1. near-interfacial dangling bond on a C atom that replaces a top-layer Si and bonds to three other C atoms in SiO2-covered polar-face 4H-SiC (model 4), 0.9 Å into the 4H-SiC from interface 1, the Si face, (0001), of 4H-SiC against SiO2, total charge 0, reaction: C• + HF → C-F + H: HSE06 (remark: one path at one site in one model; not checked against measurements) initial-state energy relative to the isolated neutral dangling bond and gas-phase HF -0.03 eV, ETS relative to neutral DB + HF(g) 2.66 eV, formation energy of the final state from the neutral dangling bond and gas-phase HF 1.69 eV, ΔE_rxn (separated reactants → separated products) 1.54 eV
2. wurtzite MgO with 1 Be for Mg in 16 formula units, stress-free: LDA (remark: not checked against measurements; the wurtzite cell's phonons weren't tested) energy relative to the rock-salt phase 128.9 meV per formula unit
3. V_N in a TiN(111)/a-HfO2/TiN(111) stack with 5.2 extra O atoms per nm², 1.1 Å inside the electrode from interface 1, at a site bonded to 6 Ti, 8.6×10¹³ per cm²: HSE06 (remark: one site in one model; includes a wider rearrangement of the stack; run without spin; not checked against measurements) defect formation energy, EF set by the metal electrode, μ from the total energy of the N2 molecule 3.28 eV
4. cleavage of CO2* into CO* and O* on Ru(0001) with 5.9 CO per nm² preadsorbed, 1.02 nm² cell: r2SCAN+rVV10//rev-vdW-DF2 (remark: not checked against measurements) ΔE of reaction with adsorbates at infinite separation -1.23 eV
5. *CF3 → *CF2 + *F over Mo(110): harmonic transition-state theory on RPBE//rev-vdW-DF2 (remark: further bonds break past the saddle) base-10 logarithm of the forward reaction rate constant in s⁻¹ at 200 °C 12.5, base-10 logarithm of the forward reaction rate constant in s⁻¹ at 300 °C 12.6, base-10 logarithm of the forward reaction rate constant in s⁻¹ at 400 °C 12.7, common logarithm of the rate constant of the back reaction in s⁻¹ per site, at 300 °C and unit coverages 4.1
6. substrate-free HfO2 film 6 cation layers thick, cut parallel to the (100) plane of the antipolar Pbca crystal, indexed on a 10.0 × 5.2 × 5.0 Å cell, 2×1 cell, bare: r2SCAN+rVV10 (remark: not checked against measurements) average bond length d_avg of surface O coordinated to 2 metal atoms 1.96 Å, mean net Bader charge of surface O coordinated to 2 metal atoms -1.22 e, average bond length d_avg of surface O coordinated to 3 metal atoms 2.12 Å, mean net Bader charge of surface O coordinated to 3 metal atoms -1.34 e, average bond length d_avg of surface O coordinated to 4 metal atoms 2.21 Å, mean net Bader charge of surface O coordinated to 4 metal atoms -1.37 e
7. atomic N adsorbed on hydroxylated α-Al2O3(0001), with 15.3 bridging OH per nm², coverage 0.73 per nm²: r2SCAN+rVV10 (remark: at best metastable, as a reacted form is lower in r2SCAN+rVV10) surface distortion energy 0.00 eV, E_int between the deformed adsorbate and surface -0.11 eV, adsorption energy contribution from nonlocal vdW correlation -0.06 eV, ΔE_ZPE on adsorption 0.01 eV
8. polar orthorhombic (Pca21) HfO2 with Sm on 6.25% of the cation sites and compensating vacancies on 1.56% of the O sites, stress-free, one quasi-random Hf30Sm2O63 cell, single domain, axis 1 the long one and 3 along the polarization as counted from fluorite: PBEsol (remark: not checked against measurements) stress-form piezoelectric constant (e33) -1.38 C/m², stress-form piezoelectric constant (e31) -1.41 C/m², stress-form piezoelectric constant (e32) -1.42 C/m², stress-form piezoelectric constant (e15) -0.22 C/m², stress-form piezoelectric constant (e24) 0.64 C/m²
9. 4H-SiC [P63mc, hexagonal], point defect Al_C, 4H polytype, hexagonal (h) C site, charge -1, no free-carrier scattering, averaged over directions: PBEsol (partly with r2SCAN force constants) + T-matrix and Boltzmann transport (remark: the same calculation in r2SCAN missed its lab check on dopants that give free carriers; the defect's scattering is probably a little low; rough, as it's largely extrapolated to long waves; from a small supercell, whose images affect the defect strongly) lattice thermal conductivity at 300 K for a defect concentration of 1 × 10²¹ cm⁻³ 77.1 W/mK
10. amorphous InGaZnO4 of low density (4.75 g/cm³), O atom (bonded to 1 In, 1 Ga and 1 Zn; to 1 Ga and 2 Zn without the defect; 2.65 Å from the defect) at an O vacancy (charge 0; the missing O was bonded to 2 In and 1 Ga; nearest metals In at 1.5 Å, Ga at 1.9 Å, Zn at 3.0 Å, In at 3.1 Å and Ga at 3.4 Å): HSE06 on r2SCAN geometries (remark: such values missed their lab check; a learned potential made the glass; includes a lasting rearrangement of the glass) electric quadrupole coupling constant C_Q of the O-17 nucleus 5.36 MHz
11. gaseous Mo(CO)4(NMe3), name: tetracarbonyl(trimethylamine)molybdenum: ωB97M-V//ωB97X-D3(BJ) Mo 4d character of the vertically ionized orbital 64 %, O 2p character of the vertically ionized orbital 19 %, C 2p character of the vertically ionized orbital 13 %, RMS radius of the orbital vacated by vertical ionization 1.8 Å
12. HF(a) → F(a) + H(a) dissociation step on the Al/Rh-terminated RhAl(110) facet: harmonic transition-state theory on RPBE//rev-vdW-DF2 base-10 logarithm of the forward reaction rate constant in s⁻¹ at 200 °C 9.4, base-10 logarithm of the forward reaction rate constant in s⁻¹ at 300 °C 9.8, base-10 logarithm of the forward reaction rate constant in s⁻¹ at 400 °C 10.0, common logarithm of the rate constant of the back reaction in s⁻¹ per site, at 300 °C and unit coverages 2.4, log10 γ at 300 °C, γ = reaction probability per gas-surface collision -3.2
13. Pt, point defect Cu_Pt: RPBE (remark: the same calculation in PBEsol missed its lab check) relaxation volume -3.1 Å³, slope of the defect formation energy versus biaxial strain in the (111) plane (tensile positive) 33 meV/%, dE_f/dε (uniaxial stress ∥ [100], tensile ε > 0) 8 meV/%
14. single Cl-for-Si substitution in the top atomic layer of the Si-terminated (112) facet of tetragonal-phase WSi2, Cl relaxes off the site: BEEF-vdW on rescaled rev-vdW-DF2 geometries (remark: the same calculation in rev-vdW-DF2 missed its lab check on pure metals; metastable, as the impurity lies lower away from the site) ΔE for host + HCl(g) → host with Cl replacing one Si + ½ H2(g) + Si(s) -0.40 eV, impurity segregation energy, E(this site) − E(same site type 4.4 Å deep) -4.68 eV
15. hydrogen interstitial in a-Ga2O3: r2SCAN (remark: a learned potential made the glass; not checked against measurements) inter-site standard deviation of the lowest single-step proton migration barrier between O atoms, charge +1 0.21 eV, σ of the lowest single-hop energy barrier over sites, metal-bound H → hydroxyl, charge -1 0.40 eV
16. α-quartz SiO2 [P3221, trigonal], P_Si-As_Si, charge +1, spin 1/2, about C1 symmetry, nucleus: O with 1 P at 1.53 Å and 1 Si at 1.66 Å, 4.32 Å from the atom with the most spin: PBEsol on HSE06 geometries (remark: this charge is never the stable one) ¹⁷O Fermi contact term -9.14 MHz, b(¹⁷O) in A∥ = a + 2b -4.00 MHz, ¹⁷O quadrupole coupling constant -6.77 MHz, spin-up minus spin-down electron count in the atom's Voronoi cell 0.023 electrons
17. Si0.5Ge0.5(100)-2×1 with one H saturating the dangling bond of each dimer atom, etch step (*Si)SiF3 + HF(g) + H2O(g) → *SiH + H2O(g) + SiF4(g) (HF breaking the last Si-Si back bond, with H2O as the proton's relay; once the site has reacted with 2 HF), at the Si that starts bonded to F at 1.58, F at 1.59, F at 1.59 and Si at 2.33 Å, whose 2.33 Å bond breaks, 1.22 nm² cell: RPBE//r2SCAN+rVV10 (remark: r2SCAN+rVV10 missed its lab check on barriers; a higher saddle may lie on the way; may include the relief of strain in an etched pit; one random arrangement of the alloy; the saddle covers only a later part of the step; the saddle covers only part of the step) activation energy of the reverse reaction starting from the adsorbed products 3.12 eV
18. hexafluoroacetylacetone (enol) adsorbed on TiN(111), with a full layer of O in the places of the next N, and H on one O in three, coverage 1.08 per nm², intact: vdW-DF2 (remark: an idealized termination; a bond of the surface opens) shortest bond from adsorbate O to surface Ti 1.93 Å
19. tetragonal GeO2, point defect S_O, neutral, 1e20 defects/cm³, averaged over directions: HSE06 (partly with r2SCAN force constants) + T-matrix and Boltzmann transport (remark: the same calculation in r2SCAN missed its lab check) phonon heat conductivity at a temperature of 200 K 65.5 W/mK, phonon heat conductivity at a temperature of 400 K 30.6 W/mK, phonon heat conductivity at a temperature of 600 K 20.3 W/mK
20. free-standing (100) slab of polar orthorhombic (Pca21) Hf0.5Zr0.5O2 with 6 cation layers, polar axis c, Hf and Zr in alternate planes, with 2 H2O taken up on each face per 26 Å² cell: HSE06 on r2SCAN+rVV10 geometries (remark: the same calculation in r2SCAN+rVV10 missed its lab check) specific surface energy (mean of both faces, relative to the crystal and free H2O at 0 K) 0.0 J m⁻², average adsorption energy E_ads per H2O molecule, referenced to the clean slab (negative if favourable) -1.134 eV
21. vitreous Si3N4, reaction Si-N + HF → Si-F + H-N of one molecule with one Si-N bond, at one 1.63 Å bond picked for a low transition state, with the attacked Si bonded to 4 N, and the leaving N to 2 Si at an angle of 113° to the bond, in the product: r2SCAN+rVV10 (remark: a learned potential made the glass; the molecule splits at another bond first; the attacked bond doesn't fully break) distance between the attacked Si and the leaving N 1.69 Å, r(Si_attacked–F_molecule) 1.70 Å, distance d(F–H) between the molecule's F and the H being transferred 2.08 Å, interatomic distance between the departing N and the migrating H 1.01 Å
22. one Cl atom replacing one O atom in amorphous In-Ga oxide (In:Ga atomic ratio 1:2), mean over sites: DD-PBE0 (remark: a learned potential made the glass; not checked against measurements) reaction energy Er for occupying the vacant O site from ½Cl2 (charge state going from 0 to +1, electron chemical potential at the CBM, negative if downhill) -1.13 eV, reaction energy Er for occupying the vacant O site from ½Cl2 (charge state going from +2 to +1, electron chemical potential at the CBM, negative if downhill) -2.11 eV
23. gaseous VCl3(NMe2), name: trichloro(dimethylamido)vanadium: binary-encounter-Bethe (BEB) theory on Hartree-Fock orbitals with an ωB97M-V threshold (remark: not checked against measurements; its ionization threshold is unsure; Hartree-Fock's electronic state may differ from DFT's) 10 eV total electron ionisation (EI) cross-section 0.173 Å², 12 eV total electron ionisation (EI) cross-section 0.552 Å², 15 eV total electron ionisation (EI) cross-section 2.65 Å², 20 eV total electron ionisation (EI) cross-section 6.86 Å², 30 eV total electron ionisation (EI) cross-section 13.0 Å², 50 eV total electron ionisation (EI) cross-section 18.1 Å²
24. GaP, P vacancy, charge +3, no free-carrier scattering: PBEsol (partly with r2SCAN force constants) + T-matrix and Boltzmann transport (remark: the same calculation in r2SCAN missed its lab check on dopants that give free carriers; the defect's scattering is probably a little low; a lower structure may have been missed; this charge state may not be the stable one) lattice contribution to the thermal conductivity at 300 K with 1 × 10¹⁷ defects per cm³ 95.7 W/mK, κL at 300 K with 1 × 10¹⁸ defects/cm³ 87.1 W/mK, κph (T = 300 K, n_def = 1 × 10¹⁹ cm⁻³) 57.0 W/mK, κ_latt(300 K) at a defect concentration of 1×10²⁰ cm⁻³ 25.1 W/mK, lattice thermal conductivity at 300 K for a defect concentration of 1 × 10²¹ cm⁻³ 8.91 W/mK
25. free-standing TiO2 in the rutile structure (P42/mnm, (101) slab, thickness = 5 cation layers), bare: r2SCAN+rVV10 (remark: not checked against measurements) vertical distance from cation layer 1 to cation layer 2, counted from the surface and averaged over the upper and lower faces 2.362 Å, vertical distance from cation layer 2 to cation layer 3, counted from the surface and averaged over the upper and lower faces 2.520 Å
26. gaseous MgCl(OtBu)⁺, doublet, cation of: (tert-butoxo)chloromagnesium: ωB97X-D3(BJ) R_Mg–Cl 2.130 Å, R_Mg–O 1.880 Å, Cl-Mg-O bond angle 178 deg
27. CH3C(N)CHO* + O* → CH3C(N)CO* + OH* step on the (111) surface of Cu: optB88-vdW//rev-vdW-DF2 (remark: the same calculation in rev-vdW-DF2 missed its lab check) activation energy Ea (reference: reactants adsorbed separately) 1.19 eV
28. the reaction HCN* → CN* + H* on N-terminated ε-TaN(10-11): rev-vdW-DF2 transition-state C–H bond length for the bond being broken 1.75 Å, abs(ν_imag) at the TS, rigid slab 785 cm-1, transition-state net Bader charge of the adsorbate -1.58 e, zero-point vibrational energy correction to the forward reaction barrier -0.15 eV
29. first transition state in the aqueous cleavage of the Si-N bond of Si(NHSiH3)2(OH)-NHSiH3 (a cluster model of silicon nitride) by OH⁻ with N(CH3)4⁺, 3 further explicit waters, etchant at 1 mol/L, its parts already together, associative path; at this point: Si-O forms: B3LYP-D4/C-PCM interatomic distance r(Si-N) for the bond to the departing group 1.724 Å, imaginary-mode frequency νi (magnitude) 132 cm-1, length of the partially formed Si-O bond 2.504 Å, angle between the incoming and leaving groups at the reaction center 81 deg
30. a-In–Ga–Zn–O with cation ratio In:Ga:Zn = 2:1:1, In atom (bonded to 4 O and 1 H; to 5 O without the defect; 2.41 Å from the defect) at an O vacancy holding one H (charge +1; as H on metal; the missing O was bonded to 3 In and 1 Zn; nearest metals Zn at 1.9 Å, In at 2.1 Å, In at 2.5 Å, In at 2.6 Å and Zn at 3.5 Å): LAK on r2SCAN geometries (remark: such values missed their lab check, which had only other elements; a learned potential made the glass) quadrupole coupling constant C_Q of ¹¹⁵In 290 MHz
31. a-In–Ga–Zn–O with cation ratio In:Ga:Zn = 10:1:1, O atom (neighbours Ga at 1.87 Å (which has 4 O), In at 2.11 Å (4 O), In at 2.15 Å (5 O); 2.5 Å from the defect) at an O vacancy (charge 0; the missing O was bonded to 3 In; nearest metals In at 1.8 Å, In at 2.3 Å, In at 2.3 Å, In at 3.1 Å and In at 3.6 Å): r2SCAN with a full core hole (remark: such values missed their lab check; a learned potential made the glass; it may ionize in a larger cell) oxygen K-edge absorption threshold shift ΔE relative to the same atom in the absence of the defect -0.52 eV, defect-induced shift of the same atom's O K-edge absorption centroid -0.07 eV
32. H2Se on an initially clean (010) face of NiSi, orthorhombic Pnma cell, shortest axis b, coverage 0.89 per nm², intact: r2SCAN+rVV10 (remark: not checked against measurements; the thin slab distorts; the surface is metastable, as it has a lower form; at best metastable, as a reacted form is lower in r2SCAN+rVV10) ΔE_ads (negative means binding) -0.86 eV